First-principles data

LaBeSiH [P4/nmm] / DFT-r2SCAN / phonon-limited resistivity at 300 K along the best direction in r2SCAN 66.18 μΩ cm / ratio of the highest to the lowest resistivity by direction in r2SCAN 1.06 / phonon-limited resistivity at 77 K by Ziman's formula in r2SCAN 10.21 μΩ cm / rise of the phonon-limited resistivity with temperature at 300 K 0.39 % per K / Drude lifetime of the electrons at 300 K in r2SCAN 10.3 fs / plasma energy in r2SCAN 2.62 eV
PtGe2 [Fm-3m] / DFT-r2SCAN / density 10.32 g/cm³ / states at Fermi level 0.34 per eV per atom
CaNbCu [P4/nmm] / a learned potential, on a structure that the potential relaxed and DFT didn't / volume by a learned potential, on a structure that it relaxed and DFT didn't 20.76 Å³ per atom / formation energy by a learned potential, on a structure that it relaxed and DFT didn't 0.065 eV per atom / energy above rivals by a learned potential, on a structure that it relaxed and DFT didn't 127 meV per atom
KTa(PO4)2 [R-3] / DFT-r2SCAN / formation energy -2.66 eV per atom
YAlO3 [R-3c] / r2SCAN+rVV10 / highest vibration at Γ, without the longitudinal shift 788 cm⁻¹ / strongest Raman line between 120 and 400 cm⁻¹ 371 cm⁻¹ / scattering efficiency of the strongest Raman line between 120 and 400 cm⁻¹ 74.3 10⁻⁹ per cm and steradian / scattering efficiency of all the Raman lines between 120 and 400 cm⁻¹, longitudinal ones aside 101.4 10⁻⁹ per cm and steradian / share of the strongest Raman line between 120 and 400 cm⁻¹ in the spectrum's area 63 %
Al4Si9P3 [P-4m2] / DFT-PBEsol / density 2.29 g/cm³ / states at Fermi level 0.06 per eV per atom
NaLi3I4 [P3m1] / r2SCAN, of the electrons alone, at long wavelengths / birefringence 0.006 / refractive index 1.752
LiMg2Pt [Fm-3m, no. 225] / DFT-r2SCAN / volume 16.2 Å³ per atom
CaSbS2I [C2/m, no. 12] / r2SCAN, averaged at 300 K / mean hole mass 1.10 mₑ
NaMgBi [Pnma, no. 62] / HSE06+D3 / net magnetic moment 0.00 μB per atom
ordered SrMg1.5Cd0.5As2 [Cm, no. 8] / DFT-HSE06 / calculated band gap 1.81 eV
InI [Cmcm, no. 63] / an optimally tuned hybrid (PBE-based, with a spin-orbit correction) / calculated excess of the least direct gap over the band gap, by the optimally tuned hybrid 0.16 eV
CaHo3Ni4B16 [I4mm, no. 107] / DFT-PBEsol / shear modulus 141 GPa / Young's modulus 340 GPa
Pb2GaNbO6 [R3m, no. 160] / DFT-HSE06 / calculated band gap 3.50 eV
wurtzite BeO [P63mc] / r2SCAN, fully quasi-harmonic / mean linear thermal expansion at 300 K in the full quasi-harmonic approximation by r2SCAN 4.8 10⁻⁶/K [lab value: linear thermal expansion coefficient 7.6 10⁻⁶/K (ceramic, 298 to 773 K, 97% dense)]
ScInS2Cl2 [Pmm2, no. 25] / r2SCAN+rVV10 / net magnetic moment 0.00 μB per atom